First-principles data

HSE06 (partly with r2SCAN force constants) + T-matrix and Boltzmann transport predicts that a vacant Mg lattice site in magnesium oxide [Fm3̄m, #225] (charge -2, no free-carrier scattering, 1e20 defects/cm³) (remark: the same calculation in r2SCAN missed its lab check on dopants that give free carriers; the defect's scattering is probably a little low; the change in the bonds probably reaches beyond the atoms calculated; a lower structure may have been missed; this charge state may not be the stable one) has a lattice thermal conductivity at 200 K of 64.2 W/(m K), a lattice thermal conductivity at 400 K of 32.5 W/(m K) and a lattice thermal conductivity at 600 K of 21.4 W/(m K).
HSE06 on r2SCAN+rVV10 geometries gives a free-standing (111) slab of polar orthorhombic (Pca21) ZrO₂ with 3 cation layers (polar axis c, with 1 × (OH⁻ added on the positive face and H⁺ added on the negative face) per 46 Å² cell) (remark: not checked against measurements; sensitive to the arrangement of H; the k-mesh can miss a band edge) an ionisation energy (polarization's positive face) of 7.24 eV, an ionisation energy (polarization's negative face) of 6.87 eV, an electron affinity (polarization's positive face) of 2.03 eV, an electron affinity (polarization's negative face) of 1.66 eV and a computed band gap (counting any surface states) of 5.2 eV.
r²SCAN predicts that a Ga atom (bonded to 4 O; 3.12 Å from the defect) at interstitial H (charge -1; as H on metal; nearest metals In at 1.9 Å, Ga at 2.0 Å, Zn at 2.6 Å, Ga at 3.1 Å and Zn at 3.4 Å) in amorphous InGaZnO₄ (remark: not checked against measurements; a learned potential made the glass; usually not the lowest form at this charge; without the cell's charged background, about 0.2 eV higher per unit of positive charge; with the core hole its sign may differ) has an initial-state Ga 1s binding-energy shift (relative to its element's mean in the defect-free film) of -0.29 eV and an initial-state Ga 1s binding-energy shift (relative to the same atom without the defect) of -0.08 eV.
rev-vdW-DF2//r2SCAN+rVV10 gives the reaction HfI4 → HfI3* + I* at a full inhibitor layer of butanethiol (bound by BuSH → C4H9* + S* + ½ H2; 2.7 per nm²) on pristine W(110) (1.48 nm² cell) (remark: not checked against measurements; the inhibitors move aside, over an unknown barrier) a reaction energy (from the separated reactants to the adsorbed products) of -1.27 eV.
HSE06 predicts that polar orthorhombic (Pca21) Hf₀.₅Zr₀.₅O₂ with C on 12.5% of the cation sites (stress-free, one quasi-random Hf14Zr14C4O64 cell, single domain, axis 1 the long one and 3 along the polarization as counted from fluorite) (remark: not checked against measurements) has an elastic constant C11 of 265 GPa, an elastic constant C22 of 298 GPa, an elastic constant C33 of 318 GPa, an elastic constant C23 of 101 GPa, an elastic constant C13 of 84 GPa and an elastic constant C12 of 100 GPa.
PBE0-D3(BJ)//ωB97X-D3(BJ) gives the dissociative (e,2e) reaction of gas-phase YH₂ leading to neutral YH and the H⁺ ion (remark: not checked against measurements) a thermochemical threshold energy at 0 K of 16.35 eV.
rev-vdW-DF2//r2SCAN+rVV10 gives the removal of one surface atom as MoO2F2(g) on half-monolayer (2×1)-O structure on Mo(110), with O in threefold-coordinated hollows, after adsorbing F at an areal density of 14.3 × 10¹⁴ cm⁻² (1.12 nm² cell) (remark: not checked against measurements; a rebuilt layer, which a real surface needn't reach; an upper bound) a removal energy (at the easiest site found, with any ligands taken from the surface) of 3.86 eV.
DD-PBE0 + transition-state theory with r2SCAN prefactors gives vacant O site in amorphous In–Ga–Zn oxide (In:Ga:Zn = 5:1:3) (168-atom sample no. 5) (remark: a learned potential made the glass; not checked against measurements) an activation energy of the defect's diffusivity (charge +2, 100 to 400 °C) of 1.41 eV and a log10 of the diffusivity's Arrhenius prefactor in cm²/s (charge +2, 100 to 400 °C) of -1.1.
r2SCAN+rVV10 predicts that the etch step *AlF + HF(g) → *AlF-F + H (on 1 O) (HF splitting its H-F bond) on non-crystalline Al₂O₃ bearing 7.2 fluorine atoms per nm² (at a site with one Al that starts bonded to F at 1.78, O at 1.80, O at 1.88, O at 1.88 and O at 1.88 Å, 1.11 nm² cell) (remark: one patch of a glass that a learned potential made; one site of one small amorphous model; the surface is metastable, as it has a lower form; charges from the smooth valence density) has a Bader charge of the reacting O atom at the transition state of -1.59 e, a Bader charge of the reacting Al atom at the transition state of 2.53 e, a Bader charge of the reacting F atom at the transition state of -0.79 e and a Bader charge of the reacting H atom at the transition state of 0.71 e.
rev-vdW-DF2 predicts that RuO(tmm) adsorbed on Ru(0001) (tmm: trimethylenemethane) has a net Bader charge on the adsorbate of -0.88 e, a work function change on adsorption (one adsorbate per 1.02 nm²) of -0.79 eV and a highest harmonic wavenumber of the adsorbate of 3003 cm-1.
r2SCAN+rVV10 gives hydroxylated bixbyite In2O3(111), with 3.4 bridging OH per nm², after replacing 3.4 OH per nm² by F (1.78 nm² cell) a highest occupied level of the slab (relative to vacuum) of -7.27 eV and a lowest unoccupied level of the slab (relative to vacuum) of -5.50 eV.
HSE06 gives a near-interface Si dangling bond (three Si–C back bonds) in Al₂O₃/4H-SiC(0001) after F addition (0.9 Å into the 4H-SiC from interface 1, the Si face, (0001), of 4H-SiC against Al2O3) (remark: one site in one model; the site was built around H, so may be tight; a lower structure may be missing; includes a wider rearrangement of the stack; not checked against measurements) a binding energy (positive if bound) relative to interstitial F 4.8 Å into the 4H-SiC (Fermi level at mid-gap of 4H-SiC) of 6.55 eV and a binding energy (positive if bound) relative to interstitial F 4.8 Å into the 4H-SiC (Fermi level at the CBM of 4H-SiC) of 4.47 eV.
r2SCAN+rVV10 with HSE06 band edges predicts that a substitutional carbon atom in trigonal tellurium [P3₁21, #152] (in the growth that favours it most, with chemical potentials relative to the elements of 0 eV for C and 0 eV for Te) (remark: an unsure finite-size correction; not checked against measurements) has a formation energy with Fermi level at valence band top (charge 0) of 4.28 eV, a formation energy with Fermi level at valence band top (charge -1) of 4.52 eV, a formation energy with Fermi level at valence band top (charge -2) of 4.88 eV and a formation energy with Fermi level in mid gap of 4.21 eV.
r²SCAN gives an In atom (bonded to 5 O; 3.40 Å from the defect) at interstitial H (charge -1; as H on metal; nearest metals In at 1.7 Å, In at 2.1 Å, Zn at 2.5 Å, In at 3.2 Å and In at 3.4 Å) in a-InGaZnO (In:Ga:Zn = 2:1:1) (remark: not checked against measurements; a learned potential made the glass; usually not the lowest form at this charge; includes a lasting rearrangement of the glass; without the cell's charged background, about 0.2 eV higher per unit of positive charge; with the core hole its sign may differ) an initial-state In 1s binding-energy shift (relative to its element's mean in the defect-free film) of 0.06 eV and an initial-state In 1s binding-energy shift (relative to the same atom without the defect) of 0.20 eV.
transition-state theory on rev-vdW-DF2//r2SCAN+rVV10 predicts that the reaction O-[C4H12NSi]* + HfCp2Cl2 → O-Hf(C5H5)2Cl* + [C4H12NSi]Cl (HfCp2Cl2 = dichlorobis(cyclopentadienyl)hafnium) at a full inhibitor layer of bis(dimethylamino)dimethylsilane (bound by SiMe2(NMe2)2 + H* → SiC4H12N* + C2H7N; 2.1 per nm²), less one molecule per cell, on OH-terminated amorphous SiO₂ (4.1 OH nm⁻²) (1.45 nm² cell, gas at 10 Pa) (remark: not checked against measurements; a spectator ligand has slipped on or left its metal; one patch of a glass that a learned potential made; the reference layer relaxed to a lower form; the slab has a lower form; with estimated vibrations) has a log10 of the net rate per site in s⁻¹, ignoring competing reactions (150 °C) of -28.2, a log10 of the net rate per site in s⁻¹, ignoring competing reactions (250 °C) of -23.2 and a log10 of the net rate per site in s⁻¹, ignoring competing reactions (350 °C) of -19.8.
PBEsol + defect scattering theory gives a silicon-for-nickel substitution in Al₃Ni₂ [P3̄m1, #164] (remark: not checked against measurements) a residual resistivity in the dilute limit (averaged over directions) of 11.4 μΩ cm per at.%.
r2SCAN-D4//ωB97X-D3(BJ) gives the reactant complex of the gas-phase protolysis RhCp(CO)2 + HCOOH → Rh(HCOO)(CO)2 + CpH (singlet) (remark: not checked against measurements) an enthalpy at 298 K relative to the separated reactants of -30.1 kJ/mol.
r2SCAN+rVV10 predicts that t-Hf₀.₅Zr₀.₅O₂:Mg (P42/nmc) with 3.12% Mg on the cation sublattice and 1.56% charge-compensating V_O on the O sublattice (clamped to the polar phase's (111) plane at +1% biaxial strain, in its own lowest orientation, one quasi-random Zr16Hf15MgO63 cell) (remark: the tetragonal cell is distorted, and is tetragonal only on average) has an effective coordination number of O of 3.3 and a mean bond length of O of 2.138 Å.
LDA gives wurtzite Al₀.₆₇Sc₀.₃₃N with 4.17% of the anions replaced by P (stress-free, one quasi-random Al32Sc16P2N46 cell) (remark: not checked against measurements) a lattice constant a of 3.266 Å and a lattice constant c of 4.995 Å.
r²SCAN gives an O atom (bonded to 2 Ga and 2 Zn; 2.96 Å from the defect) at interstitial H (charge -1; as H on metal; nearest metals Zn at 1.7 Å, In at 1.9 Å, Zn at 2.8 Å, Zn at 2.9 Å and Zn at 3.2 Å) in a-InGaZnO (In:Ga:Zn = 1:3:6) (remark: not checked against measurements; a learned potential made the glass; usually not the lowest form at this charge; without the cell's charged background, about 0.2 eV higher per unit of positive charge; with the core hole its sign may differ) an initial-state O 1s binding-energy shift (relative to its element's mean in the defect-free film) of -0.04 eV and an initial-state O 1s binding-energy shift (relative to the same atom without the defect) of -0.22 eV.
r²SCAN gives an O atom (bonded to 3 In and 1 Zn; 2.58 Å from the defect) at an O vacancy holding one H (charge +1; as H on metal; the missing O was bonded to 1 In, 1 Ga and 1 Zn; nearest metals Zn at 1.8 Å, Ga at 2.0 Å, In at 2.7 Å, Zn at 3.3 Å and Zn at 3.4 Å) in a-InGaZnO (In:Ga:Zn = 5:1:6) (remark: not checked against measurements; a learned potential made the glass; without the cell's charged background, about 0.2 eV higher per unit of positive charge; with the core hole its sign may differ) an initial-state O 1s binding-energy shift (relative to its element's mean in the defect-free film) of 0.78 eV and an initial-state O 1s binding-energy shift (relative to the same atom without the defect) of 0.10 eV.
B2GP-PLYP-D3(BJ)//ωB97X-D3(BJ) predicts that dissociative electron attachment to gas-phase Rh(OH)₃ producing Rh(OH)₂⁻ and OH (remark: not checked against measurements) has a thermochemical threshold energy at 0 K of 0.81 eV.
r2SCAN+rVV10 predicts that one Kr atom in hydrogenated amorphous silicon nitride (SiN:H) with 20% H (modelled as Si44N62H26) (at one cell's bottleneck, in a ring of 7 Si and 7 N atoms, centred 1.42 Å from the nearest atom of the undisturbed glass, closest contact Kr to H 2.19 Å, at the transition state) (remark: the glass is a bond-switching model; bonds of the glass change) has a harmonic wavenumber of the guest with the glass held still (highest mode) of 250 cm-1 and a harmonic wavenumber of the guest with the glass held still (2nd highest mode) of 160 cm-1.
ωB97M-V//ωB97X-D3(BJ) gives gaseous LiH (name: lithium hydride) a change in the cation's energy on relaxing from the neutral's geometry (the cation is in loosely held pieces) of -0.38 eV.
transition-state theory on r2SCAN+rVV10 predicts that the reaction O-H* + MoO2Cl2 → O-MoO2Cl* + HCl at a full inhibitor layer of (dimethylamino)trimethylsilane (bound by SiMe3(NMe2) + H* → SiC3H9* + C2H7N; 2.0 per nm²) on β-Si₃N₄(0001) slab carrying 6.0 OH and 6.0 NH surface groups per nm² (1.50 nm² cell, gas at 10 Pa) (remark: not checked against measurements; from a constrained structure, not a true saddle; the slab has a lower form; with estimated vibrations) has a log10 of the net rate per site in s⁻¹, ignoring competing reactions (250 °C) of -7.7, a log10 of the net rate per site in s⁻¹, ignoring competing reactions (400 °C) of -6.1 and a log10 of the net rate per site in s⁻¹, ignoring competing reactions (550 °C) of -5.0.
r2SCAN-D4/SMD//B3LYP-D4 gives the aqueous cleavage of the Si-Si bond of SiF2-Si on an edge of a ten-atom cage cut from silicon and capped with H, as on a (100) face (a cluster model of silicon) by water (3 further explicit waters, in pure water, associative path) (remark: this method missed its lab check) a Gibbs energy barrier at 25 °C (largest rise from the reactants or any minimum reached first) of 53.3 kJ/mol and a log10 of the Eyring rate per bond in s⁻¹ (25 °C, in pure water) of 3.4.
RPBE//r2SCAN+rVV10 gives the removal of one surface atom as AlCl(g) on initially clean Al(110) after adsorption of 8.9 Cl atoms per nm² (0.90 nm² cell) (remark: not checked against measurements; a rebuilt layer, which a real surface needn't reach; an upper bound) a removal energy (at the easiest site found, with any ligands taken from the surface) of 1.32 eV.
r2SCAN+rVV10 gives lone Al adatom on a suspended 1H-MoS₂ sheet, one layer thick, where the three S columns around one ring are vacant (remark: this method missed its lab check) a binding energy (at its deepest site, against the free atom, positive if bound) of 4.14 eV, an energy relative to the free atom (at the transition state for passing through) of -3.01 eV, an energy relative to bulk Al (at its deepest site) of -0.41 eV, an energy relative to bulk Al (at the transition state for passing through) of 0.72 eV, an energy relative to an adatom on the pristine sheet (at its deepest site) of -2.57 eV and an energy relative to an adatom on the pristine sheet (at the transition state for passing through) of -1.44 eV.
ωB97M-V//ωB97X-D3(BJ) gives the gas-phase dissociation SiH2Me2 → SiHMe2 + H (remark: not checked against measurements) a bond dissociation energy at 0 K of 4.01 eV.
one-shot HSE06 on r2SCAN+rVV10 orbitals and geometries gives an isolated slab of 10 cation layers cleaved from bulk rutile SnO₂ (P42/mnm) along the (101) plane (bare) (remark: not checked against measurements; the k-mesh can miss a band edge) an ionisation energy (mean of both faces) of 8.39 eV.
r2SCAN with HSE06 band edges gives interstitial Co in diamond-cubic Ge [Fd-3m] (remark: a lower state may be missing; this method missed its lab check) a highest stable charge of 1 e and a lowest stable charge of 0.00 e.
r2SCAN+rVV10 with PBEsol's Born charges and ε∞ predicts that rutile-type TiO₂ with 1 Sn substituted for Ti per 8 formula units (stress-free, space group C2/m, the ideal rutile cell's axes a ≤ b, single domain at 0 K and fixed strain) (remark: this method missed its lab check; undoped rutile TiO2 comes out much too soft) has a permittivity between fields of ±1 MV/cm (along c) of 182, a polarization induced by 1 MV/cm (along c) of 16.02 μC/cm² and an energy density stored at 1 MV/cm (along c) of 7.31 J/cm³.